Within HSE06 ΔSCF on r2SCAN+rVV10 geometries, a surface Hf atom (bonded to 6 O, and to O of the adsorbate; 2.0 Å below the adsorbate-free surface's top heavy atom) beside intact adsorbed EtOH on hydroxylated m-HfO2(-111) with 2.3 terminal OH, 2.3 bridging OH and 2.3 H2O per nm² (0.76 nm⁻² coverage) (remark: its lab check passed, but had no case like this; its calibration, in a metal, may not carry over; less sure for a transition metal in a compound) is found to have an EB(Hf 4f7/2) (adsorbate-free surface E_vac = 0, calibrated to one experimental line) of 21.11 eV.